Computed values

Formula	Space group	Case	Theory	Result
GdCuS2	P21/c	-	HSE12s	calculated VBM–CBM gap 2.02 eV
CoPdSi	P4/nmm	(100) surface, 7.0 Å film	BEEF-vdW	electronic density of states near the Fermi level (within about 0.2 eV) 0.875 states/eV per atom
A15 RhNb3	-	-	GGA-PBEsol	electronic density of states near the Fermi level (within about 0.4 eV) 0.912 states/eV per atom
PtIr4V5	P4/mmm	(1 0 1) face, 10.7 Å film	HSE	calculated VBM–CBM gap 0.00 eV
Pb2SSe	Fmmm	(1 0 0) face, 10.6 Å film	r²SCAN	ionization potential (IP) 4.48 eV
SnRhLa	P31m	Ga at the Sn position (Ga(Sn)), 1 in 9	r²SCAN	lattice constant a 7.466 Å; c-axis length 4.246 Å; mean dopant–neighbour distance over the 12 closest atoms 3.134 Å; relative change in mean atomic volume -0.968 %
Sn6Pt5Mg4	Cm	neutral Mg vacancy (V(Mg)) (site 4 of 4), 45-atom cell	HSE03	electronic density of states near the Fermi level (within about 0.4 eV) 0.367 states/eV per atom
HfZrO4	I41/amd	(110) surface, 5.3 Å film	HSE	calculated minimum direct band gap 3.583 eV
Ga2SbS4	I4/m	(1 0 0) face, 14.4 Å film	AM05	work function 5.41 eV
BaPb4Se5	Immm	(010) surface, 9.3 Å film	GGA-PBEsol	ionization potential (IP) 4.44 eV
Al4Ba7Ge9	Fmm2	Hg at the Al position (Hg(Al)) (4-fold site), 1 in 8	HSE12s	electronic density of states near the Fermi level (within about 0.4 eV) 0.276 states/eV per atom
LuSn2	Cmcm	(001) surface, 10.6 Å film	GGA-PBEsol	work function 4.00 eV